Formula & Symmetry & System & Theory & Remark & Surface energy [J/m2] \\
\hline
Cu6 Fe2 Pb3 S12 Zn1(114) slab & #82 & - & r²SCAN & - & 0.36 \\
Cu1 Li1 Sr1(401) slab & #12 & - & r²SCAN & - & 0.42 \\
P (phosphorus) & #2 & (001)-oriented surface & r²SCAN+rVV10 & - & 0.14 \\
Ba2SrSb2 & P21/c & (011) surface & r²SCAN+rVV10 & - & 0.54 \\
Sc2Nb3Ge3 & Amm2 & (101) surface & r²SCAN & - & 1.87 \\
AlTa2O6 & P42/mnm & (110) surface & r²SCAN & - & 0.91 \\
Fe2 In1 Ti1(211) slab & #225 & - & r²SCAN & perhaps lowered by a distortion & 1.53 \\
Mg1 Mn6 Sn6(10$\bar{1}$0) slab & #191 & - & r²SCAN & - & 0.84 \\